Simulation summary

compound & symmetry & system & functional & result \\
\hline
CeHf$_{3}$O$_{8}$ & No. 1 & hafnium vacancy (VHf), position 1a, x/a = 0.48, y/b = 0.51, z/c = 0.95 & r2SCAN with HSE06 band edges & charge-state transition level (0/+1) referenced to the VBM 1.37 eV; charge-state transition level (0/+1) under the CBM 2.29 eV; charge-state transition level (−1/0) referenced to the VBM 1.54 eV; charge-state transition level (−1/0) under the CBM 2.12 eV; charge-state transition level (−2/−1) referenced to the VBM 1.60 eV; charge-state transition level (−2/−1) under the CBM 2.05 eV \\
U2Ti & P6/mmm & (10-10) surface, ending in U over Ti & DFT-r2SCAN & mean in-plane tensile surface stress 1.6 N/m \\